{"compound": "a-InGaZnO4 obtained at a quenching rate of 270 K ps⁻¹", "system": "Zn atom (neighbours O at 1.92, 1.94 and 2.00 Å; H at 1.62 Å; nearest metal Ga at 2.98 Å; 1.62 Å from the defect) at interstitial H (charge -1; as H on metal; nearest metals Zn at 1.6 Å, In at 1.8 Å, Ga at 2.5 Å, Zn at 3.0 Å and In at 3.2 Å)", "method": "r²SCAN", "remark": "not checked against measurements; a learned potential made the glass; usually not the lowest form at this charge; without the cell's charged background, about 0.2 eV higher per unit of positive charge; with the core hole its sign may differ", "initial-state Zn 1s binding-energy shift (relative to its element's mean in the defect-free film) [eV]": 0.45, "initial-state Zn 1s binding-energy shift (relative to the same atom without the defect) [eV]": -0.37}